DFT results

Within DFT-r2SCAN, tetragonal TiZnBi (I4/mmm) is found to have a formation energy of -0.21 eV per atom.

cubic LiCu3 (Pm-3m) was studied in mBEEF, where its formation energy equals -0.07 eV per atom.

rhombohedral MgTi2C (R-3m) was studied in RPA@r2SCAN, where its formation energy equals -0.49 eV per atom.

monoclinic GaB4As5 (Cm) was studied in DFT-PBEsol, where its formation energy equals 0.01 eV per atom.